V2Sn3S3Se7 (P3m1) by rev-vdW-DF2 -> volume 22.8 Å³/atom
Fe4As3PSe4 (P-1), P-1 order with 50% unlike pairs by MACE-MPA-0 (machine-learned potential) -> shear modulus (Hill average) 99.10 GPa, Young's modulus (Hill average) 237.0 GPa, highest zone-centre vibration of the computed cell 293.6 cm⁻¹, energy relative to the P1 order with 50% unlike pairs -0.655 meV/atom, Poisson's ratio (Hill average) 0.196, longitudinal speed of sound in a polycrystal 6.062 km/s